| crystal | space group | case | method | lattice parameter a [Å] | length of lattice vector c [Å] | theoretical density [g/cm^3] | average nearest-neighbor distance ⟨d_NN⟩ [Å] | minimum distance from Se to its nearest neighbors [Å] | first-shell Se bond distance (max.) [Å] |
|---|---|---|---|---|---|---|---|---|---|
| Ag3BiSe4 | I-42m | -2.4% biaxial strain in the (001) plane | r2SCAN | 5.957 | 12.62 | 6.290 | 2.620 | 2.607 | 2.709 |